With r²SCAN, we obtain for an O atom (neighbours Zn at 1.96 Å (which has 5 O), In at 2.04 Å (5 O), In at 2.06 Å (6 O); 3.15 Å from the defect) at an O vacancy holding one H (charge -1; as H on metal; the missing O was bonded to 3 In; nearest metals In at 1.4 Å, In at 2.2 Å, In at 2.6 Å, In at 3.6 Å and Ga at 3.8 Å) in amorphous In-Ga-Zn oxide (In:Ga:Zn = 4:1:1) (remark: such values missed their lab check; a learned potential made the glass; metals trap two of the electrons, and in HSE06 such forms are almost never as stable as charge +1; includes a lasting rearrangement of the glass) a quadrupole coupling C_Q of ¹⁷O of 5.47 MHz and a field-gradient asymmetry η of 0.27.
Calculations on an O atom (bonded to 1 Ga and 2 Zn; 3.81 Å from the defect) at interstitial H (charge -1; as H on metal; nearest metals Zn at 1.6 Å, Zn at 1.7 Å, Ga at 2.5 Å, Zn at 2.9 Å and Zn at 2.9 Å) in amorphous Ga-Zn oxide (Ga:Zn = 1:2) with HSE06 on r2SCAN geometries (remark: such values missed their lab check; a learned potential made the glass; usually not the lowest form at this charge; includes a lasting rearrangement of the glass) yield a quadrupole coupling C_Q of ¹⁷O of 5.01 MHz.
Calculations on a surface Ir atom (bonded to 9 Ir, and to N of the adsorbate; 1.1 Å below the adsorbate-free surface's top heavy atom) beside intact adsorbed HNEtMe on Ir(111) with one fcc-bound O atom per four top-layer Ir atoms (2×2 periodicity) (adsorption density 0.98 nm⁻²) with r2SCAN on r2SCAN+rVV10 geometries yield a Bader charge of Ir (ground state) of 0.12 e and a Bader charge of Ir (with the core hole, counting its charge) of -0.04 e.
Calculations on H_i in a-Sn-Zn-O (Sn:Zn = 1:2) (mean value over the sites) with HSE06 + transition-state theory with r2SCAN prefactors (remark: a learned potential made the glass; not checked against measurements; in r2SCAN it would probably ionise first at some sites) yield a log10 of the lowest-barrier hop's rate per second (charge -1, H moves among the metals, at 100 °C) of 0.2, a log10 of the lowest-barrier hop's rate per second (charge -1, H moves among the metals, at 250 °C) of 3.9 and a log10 of the lowest-barrier hop's rate per second (charge -1, H moves among the metals, at 400 °C) of 6.0.
With ωB97M-V/C-PCM//B3LYP-D4, we obtain for Al–N oxidation by H2O2(aq) in AlN modeled as the AlCl2(H2O)-NH2 cluster (3 additional explicit water molecules, 1 M etchant, stepwise oxidation) (remark: this method missed its lab check; the change with temperature is unreliable; B3LYP-D4 and ωB97M-V disagree, so the saddle may be misplaced; probably too high, as this functional overestimates saddles with a long O-O bond; the metal has fewer neighbors than in many solids, so may react far more easily than its film; the metal may hold too few waters; ωB97M-V's barriers on metals are below measured ones) a log10 of the Eyring rate per bond in s⁻¹ (80 °C, 1 mol/L of etchant) of -12.3.
With r2SCAN+rVV10, we obtain for a hexagonal wurtzite Zn0.67Mg0.33O(0001) slab between the N-terminated (111) surfaces of two VN electrodes shorted together (thickness 8 cation layers, zigzag-chain ordering of the minority cation, B1-VN strained to the film's in-plane lattice, single domain, abrupt interfaces, P pointing from the first layer to the last) (remark: not checked against measurements; an electrode reconstructed) a mean cation Bader charge in cation plane 1 of 1.41 e, a mean cation Bader charge in cation plane 2 of 1.41 e, a mean cation Bader charge in cation plane 3 of 1.41 e, a mean cation Bader charge in cation plane 4 of 1.41 e, a mean cation Bader charge in cation plane 5 of 1.41 e and a mean cation Bader charge in cation plane 6 of 1.41 e.
Calculations on a Zn atom (bonded to 4 O; 1.98 Å from the defect) at an O vacancy (charge +2; the missing O was bonded to 1 In and 3 Zn; nearest metals Zn at 2.0 Å, Zn at 2.5 Å, In at 2.5 Å, Zn at 2.9 Å and Zn at 3.2 Å) in amorphous InGaZnO4 of low density (4.75 g/cm³) with r²SCAN (remark: not checked against measurements; a learned potential made the glass; without the cell's charged background, about 0.2 eV higher per unit of positive charge; with the core hole its sign may differ) yield an initial-state Zn 1s binding-energy shift (relative to its element's mean in the defect-free film) of -0.07 eV and an initial-state Zn 1s binding-energy shift (relative to the same atom without the defect) of -0.26 eV.
Calculations on a C atom (bonded to N and 2 C; one of 2 alike) of intact adsorbed benzotriazole on a-Al2O3 functionalized with OH at 7.2 groups/nm² (adsorption density 0.90 nm⁻²) with PBEsol ΔSCF on r2SCAN+rVV10 geometries (remark: not checked against measurements; one small patch, and a learned potential made the glass; the surface is metastable, as it has a lower form) yield a core-level C 1s binding-energy shift (relative to C bonded to N and 2 C in gaseous benzotriazole, a mean over 2 such atoms) of -0.22 eV.
Calculations on a La dopant on a B site in zinc-blende BP (q = +1, spin 1/2, with off-center relaxation of La, defects at 1×10²⁶ m⁻³, phonon-electron scattering omitted) with HSE06 (partly with r2SCAN force constants) + T-matrix and Boltzmann transport (remark: the same calculation in r2SCAN missed its lab check on dopants that give free carriers; leaves out scattering by the defect's spin or reorientation; rough, as its electronic state depends on the k-points) yield a lattice thermal conductivity at 300 K (free paths limited by boundaries to 20 nm) of 24.2 W/(m K), a lattice thermal conductivity at 300 K (free paths limited by boundaries to 100 nm) of 47.2 W/(m K) and a lattice thermal conductivity at 300 K (free paths limited by boundaries to 1000 nm) of 66.5 W/(m K).
Calculations on tetragonal (P42/nmc) ZrO2 with Al on 12.5% of the cation sites and compensating vacancies on 3.12% of the O sites, with the dopants filling adjacent cation planes in turn, normal to the polar phase's a axis (stress-free, Zr28Al4O62 cell) with GGA-PBEsol (remark: the same calculation in r2SCAN+rVV10 missed its lab check; the polar phase is strongly distorted) yield an energy relative to the polar Pca21 phase of -11.3 meV per formula unit.
Calculations on gaseous AlClBr2 (name: dibromochloroaluminium) with binary-encounter-Bethe (BEB) theory on G0W0 levels//ωB97X-D3(BJ) (remark: not checked against measurements) yield a total electron-impact ionization cross section at 100 eV of 13.2 Å², a total electron-impact ionization cross section at 200 eV of 9.82 Å², a total electron-impact ionization cross section at 500 eV of 5.48 Å² and a total electron-impact ionization cross section at 1000 eV of 3.25 Å².
Calculations on substitutional Sb at the Ru site 4.2 Å below the Al/Ru-terminated RuAl(110) surface with rev-vdW-DF2 yield a height of Sb above the clean surface's top atoms of -4.11 Å, a displacement of Sb from the lattice site of 0.12 Å, a distance from Sb to the nearest Al of 2.76 Å, a distance from Sb to the nearest Ru of 2.81 Å, a Bader charge of Sb of -0.60 e and a largest displacement of a host atom of 0.31 Å.
With r²SCAN, we obtain for the fcc Cu Σ3(112)[1-10] symmetric tilt GB with W solute (substitutional solute on the Cu site, 1.6 atoms nm⁻²) a shortest W-Cu distance of 2.55 Å, a Bader charge of the W solute of 0.58 e and an expansion normal to the boundary, relative to the clean one of 0.03 Å.
With GGA-PBEsol, we obtain for the band of the rock of CH3 bonded to C (mixed with the twist of CH2 bonded to Al and C; the higher in wavenumber of 2 such; one mode per cell) at the reacting site after the step O-H* + AlEt3 → O-AlEt2* + C2H6 on hydroxylated (-111) surface of monoclinic HfO2 with 2.3 terminal OH/nm² and 2.3 bridging OH/nm² (lateral cell size 1.3 nm²) (remark: not checked against measurements; the product may have lower forms; rough, from few k-points) an infrared intensity (per cell, summed over both in-plane directions) of 8.3 km/mol.
Calculations on a Ga atom (bonded to 5 O; to 6 O without the defect; 3.97 Å from the defect) at an O vacancy (charge +2; the missing O was bonded to 3 In and 1 Ga; nearest metals In at 2.4 Å, In at 2.4 Å, In at 2.5 Å, Ga at 2.6 Å and Ga at 2.6 Å) in amorphous In-Ga-Zn oxide (In:Ga:Zn = 2:3:1) with HSE06 on r2SCAN geometries (remark: such values missed their lab check; a learned potential made the glass; includes a lasting rearrangement of the glass) yield a quadrupole coupling C_Q of ⁷¹Ga of 13.7 MHz.
Calculations on a zero-bias MIM junction of FE Hf0.5Zr0.5O2(111) (Pca2_1) with Ru(0001) on both sides (6 cation planes thick, ordered alloy, hcp Ru strained to fit the film, abrupt single-domain model, polarization counted from cubic fluorite, with Zr in place of all the outermost cations at its top interface, polarized away from the top interface) with PBEsol on r2SCAN+rVV10 geometries (remark: not checked against measurements) yield an out-of-plane electric field in the film (negative if it opposes the polarization) of 1.1 MV/cm.